Calculated properties

GGA-PBE run on ZrTiO4 [C2/m], -1.5% biaxial strain in the (001) plane finished: lattice parameter along the a axis = 10.82 angstrom, lattice constant b = 3.859 angstrom, cell length c = 7.888 angstrom, density = 4.349 g/cc, mean NN distance = 1.979 angstrom, minimum distance from Ti to its nearest neighbors = 1.951 angstrom; vs expt.: unstrained ZrTiO4 (orthorhombic, Pbcn): density 5.06 g/cm³